{"formula": "diamond cubic Si", "case": "Bi–Zn defect pair (Bi_Si–Zn_Si), charge 0, spin 1/2, about Cs symmetry, nucleus: Si with 4 Si at 2.36 Å, 3.75 Å from the atom with the most spin, mean of 2 alike", "xc": "r2SCAN on HSE06 geometries", "remark": "probably depends on the cell's size; the isotropic part lacks core polarization", "isotropic ²⁹Si hyperfine coupling a [MHz]": -11.5, "axial ²⁹Si hyperfine coupling b (A∥ = a + 2b) [MHz]": -3.92}